PBEsol run on (11-20) VMoC surface (space group P3m1, no. 156), 7.4 Å film finished: electron work function = 3.9 eV
HSE06 run on CoNi4 (space group I4/m), (110) surface, 11.6 Å film finished: density of states within about 0.2 eV of the Fermi energy = 0.229 states/eV per atom, spin polarization near the Fermi level = -18.00 %, largest local magnetic moment (spin contribution) = 2.143 μ_B
MS-B86bl run on (110) CsKSiH6 surface (space group F-43m, no. 216), 5.7 Å film finished: electron affinity χ = 1.3 eV
HSE06 run on (311) NbRh3 surface (space group Pm-3m, no. 221), 3.5 Å film finished: electron work function = 4.2 eV
HISS run on YSc7N8 (space group Fm-3m) finished: calculated largest energy gap near the Fermi level = 1.451 eV, calculated energy of the lowest unoccupied state relative to the highest occupied state = 1.451 eV
LDA run on Sc4SnC2Sb (space group P-6m2, no. 187), neutral vacancy on the antimony sublattice, 32-atom cell, from the pure elements (remark: doubtful: it includes the strain energy of another functional's geometry) finished: defect formation energy = 1.9 eV
AM05 run on (100) Pt4Ni3Sn surface (space group I4/mmm, no. 139), 3.9 Å film finished: net magnetization = 0.4 μB/atom
r2SCAN run on Ru2Co2PtAl5 (space group P4mm, no. 99), neutral vacancy on the aluminum sublattice (site 1 of 5), 40-atom cell finished: avg. 1NN radial relaxation around the defect (+ outward, − inward) = -0.019 Å, maximum host-atom displacement = 0.085 Å